Calculated properties

When 5L MoS2 with AbA/BaB/CbC/BaB/AbA stacking (site letters run upward through the stack, cations lowercase and anions uppercase) is calculated with rev-vdW-DF2 (remark: not checked against measurements; this method probably binds layers somewhat too strongly), the interlayer binding energy per interface is 22.72 meV/Å^2. When a stack of MoSe2, WSe2 and MoSe2 (bottom to top) in AbA CaC AbA stacking (sites lettered from the bottom, anions in capitals, strained to a common lattice) is calculated with rev-vdW-DF2 (remark: not checked against measurements; sensitive to the choice of valence shells), the interlayer binding energy per interface is 22.48 meV/Å^2.